Computed values

ordered MoSe1.5Te0.5 [P3m1] (+1.5% biaxial strain parallel to (0001), zero out-of-plane strain) was studied in LDA (VWN), where its directional harmonic mean hole mass ⟨1/m_h*⟩⁻¹ equals 1.031 m0.

PtPdGe2 [Pmn21] was studied in DFT-PBE, where its unit-cell edge length a equals 3.693 Å, its b equals 5.816 Å, its c lattice constant equals 6.235 Å, its calculated density equals 11.08 g cm⁻³, its average nearest-neighbor distance equals 2.513 Å and its minimum distance from Pd to its nearest neighbors equals 2.507 Å.

Within TPSS, ordered Hf0.5Ti0.5Te2 [Cmmm] is found to have an electronic density of states near the Fermi level (within about 0.2 eV) of 0.279 states/eV per atom.

ordered Zr0.5Ti0.5WSi2 [Pmm2] (under 4 GPa) was studied in PET-OMat-S (machine-learned potential), where its average volume per atom equals 15.4 Å³/atom.